When a shorted capacitor of polar (Pca21) Hf0.5Zr0.5O2 (001) between O-ended RuO2(100) electrodes (8 cation planes thick, ordered alloy, rutile RuO2 strained to fit the film, abrupt single-domain model, polarization counted from cubic fluorite, with 1/2 N added for each outermost cation at its top interface) is calculated with LDA on r2SCAN+rVV10 geometries (remark: not checked against measurements; sensitive to spin), the difference between the polarities in the two interfaces' mean electron barrier (polarized up minus down) is 0.73 eV.
We ran PBEsol on r2SCAN+rVV10 geometries on an MFM capacitor at 0 V (ferroelectric: Pca21 Hf0.5Zr0.5O2 (111), both electrodes: Pt (111)) (6 cation planes thick, ordered alloy, fcc Pt strained to fit the film, abrupt single-domain model, polarization counted from cubic fluorite, with Ta in place of all the outermost cations and 1/2 O added for each outermost cation at its top interface) (remark: not checked against measurements; an electrode reconstructed) and found that its difference between the polarities in the two interfaces' mean electron barrier (polarized up minus down) is 0.06 eV and its energy difference between the polarities (polarized up minus down) is 0.00 J/m².
When a shorted capacitor of polar (Pca21) Hf0.5Zr0.5O2 (001) between Ti-ended TiN(111) electrodes (8 cation planes thick, ordered alloy, rock-salt TiN strained to fit the film, single domain, polarization counted from cubic fluorite, with Ga in place of all the outermost cations and 1/2 O removed for each outermost cation at its top interface) is calculated with RPBE on r2SCAN+rVV10 geometries (remark: not checked against measurements; an interface reacted), the difference between the polarities in the two interfaces' mean electron barrier (polarized up minus down) is 0.03 eV and the energy difference between the polarities (polarized up minus down) is -0.81 J/m².
We ran PBEsol on r2SCAN+rVV10 geometries on a ferroelectric Pca2_1 Hf0.5Zr0.5O2(001) film sandwiched between O-terminated IrO2(100) electrodes under short-circuit conditions (8 cation planes thick, ordered alloy, rutile IrO2 strained to fit the film, abrupt single-domain model, polarization counted from cubic fluorite, with 1 O added for each outermost cation at its top interface) (remark: not checked against measurements; carriers spilled into the film in r2SCAN+rVV10, so barriers and fields reflect a pinned band edge, not the interface) and found that its difference between the polarities in the two interfaces' mean electron barrier (polarized up minus down) is 1.44 eV.